DFT results

LiRhAl₂ (No. 225) | PBEsol + Boltzmann transport (remark: the same calculation in r2SCAN missed its lab check) | phonon-limited electron mean free path at 295 K, calculated as ρλ divided by the phonon-limited resistivity 10.0 nm | λe (current-weighted, T = 295 K) 10.9 nm
CaAg (No. 63) | r2SCAN with spin–orbit coupling + Boltzmann transport (remark: the same calculation in r2SCAN missed its lab check) | λa at 295 K, electron mean free path from (ρλ)_a/ρph,a 11.5 nm | electron mean free path λ along b at 295 K, from the ρλ product and the phonon-limited resistivity 11.3 nm | electron mean free path in the c direction at 295 K, as the ρλ product over the electron-phonon resistivity 13.3 nm | current-weighted electron mean free path along the a axis at 295 K 13.5 nm | λe along b (current-weighted, T = 295 K) 13.5 nm | c-axis electron mean free path at 295 K (current-weighted average) 14.6 nm
MgAu₂Ga (No. 194) | r2SCAN + Boltzmann transport (remark: this method missed its lab check) | λa at 295 K, electron mean free path from (ρλ)_a/ρph,a 17.2 nm | electron mean free path in the c direction at 295 K, as the ρλ product over the electron-phonon resistivity 13.7 nm | current-weighted electron mean free path along the a axis at 295 K 18.0 nm | c-axis electron mean free path at 295 K (current-weighted average) 14.5 nm
β-PdCu | r2SCAN with spin–orbit coupling + Boltzmann transport (remark: the same calculation in r2SCAN missed its lab check) | phonon-limited electron mean free path at 295 K, calculated as ρλ divided by the phonon-limited resistivity 25.6 nm | λe (current-weighted, T = 295 K) 33.7 nm
LaPd (No. 63) | r2SCAN + Boltzmann transport (remark: this method missed its lab check) | λa at 295 K, electron mean free path from (ρλ)_a/ρph,a 5.51 nm | electron mean free path λ along b at 295 K, from the ρλ product and the phonon-limited resistivity 5.47 nm | electron mean free path in the c direction at 295 K, as the ρλ product over the electron-phonon resistivity 5.37 nm | current-weighted electron mean free path along the a axis at 295 K 5.90 nm | λe along b (current-weighted, T = 295 K) 5.67 nm | c-axis electron mean free path at 295 K (current-weighted average) 5.56 nm
beta1-NiZn | PBEsol + Boltzmann transport (remark: the same calculation in r2SCAN missed its lab check) | λa at 295 K, electron mean free path from (ρλ)_a/ρph,a 27.2 nm | electron mean free path in the c direction at 295 K, as the ρλ product over the electron-phonon resistivity 26.5 nm | current-weighted electron mean free path along the a axis at 295 K 28.8 nm | c-axis electron mean free path at 295 K (current-weighted average) 28.3 nm
hexagonal close-packed rhenium | r2SCAN with spin–orbit coupling + Boltzmann transport (remark: the phonons aren't converged; the lattice has imaginary phonons at 295 K in one or more functionals) | λa at 295 K, electron mean free path from (ρλ)_a/ρph,a 4.95 nm | electron mean free path in the c direction at 295 K, as the ρλ product over the electron-phonon resistivity 5.15 nm | current-weighted electron mean free path along the a axis at 295 K 5.58 nm | c-axis electron mean free path at 295 K (current-weighted average) 6.28 nm
CrB-type vanadium monoboride (No. 63) | r2SCAN + Boltzmann transport (remark: this method missed its lab check) | λa at 295 K, electron mean free path from (ρλ)_a/ρph,a 13.7 nm | electron mean free path λ along b at 295 K, from the ρλ product and the phonon-limited resistivity 13.8 nm | electron mean free path in the c direction at 295 K, as the ρλ product over the electron-phonon resistivity 13.4 nm | current-weighted electron mean free path along the a axis at 295 K 15.1 nm | λe along b (current-weighted, T = 295 K) 15.1 nm | c-axis electron mean free path at 295 K (current-weighted average) 14.6 nm
half-Heusler MgCuSn | PBEsol + Boltzmann transport (remark: the same calculation in r2SCAN missed its lab check) | phonon-limited electron mean free path at 295 K, calculated as ρλ divided by the phonon-limited resistivity 19.5 nm | λe (current-weighted, T = 295 K) 20.4 nm
L10 PdZn (No. 123) | RPBE + Boltzmann transport (remark: the same calculation in r2SCAN missed its lab check) | λa at 295 K, electron mean free path from (ρλ)_a/ρph,a 27.9 nm | electron mean free path in the c direction at 295 K, as the ρλ product over the electron-phonon resistivity 27.3 nm | current-weighted electron mean free path along the a axis at 295 K 30.5 nm | c-axis electron mean free path at 295 K (current-weighted average) 29.2 nm
B1 zirconium mononitride | PBEsol + Boltzmann transport (remark: the same calculation in r2SCAN missed its lab check) | phonon-limited electron mean free path at 295 K, calculated as ρλ divided by the phonon-limited resistivity 6.06 nm | λe (current-weighted, T = 295 K) 6.28 nm
Ta3B2 (P4/mbm) | r2SCAN with spin–orbit coupling + Boltzmann transport (remark: the same calculation in r2SCAN missed its lab check) | λa at 295 K, electron mean free path from (ρλ)_a/ρph,a 15.7 nm | electron mean free path in the c direction at 295 K, as the ρλ product over the electron-phonon resistivity 16.8 nm | current-weighted electron mean free path along the a axis at 295 K 17.1 nm | c-axis electron mean free path at 295 K (current-weighted average) 17.7 nm